DFT results

According to HSE06, a neutral native P interstitial in RhPO5 [C2/c, monoclinic] (28 atoms per supercell, pure elements as reference) (remark: doubtful: it includes the strain energy of another functional's geometry) has an E_form of -6.8 eV.

According to HSE06, Zn incorporated on the Ga sublattice (site 1 of 2) in ordered Ga0.75Al0.25Sb [P-4m2, tetragonal] (site fraction 1/12) has a computed widest band gap in the vicinity of the Fermi level of 0.925 eV and a computed E_LUMO − E_HOMO of 0.000 eV.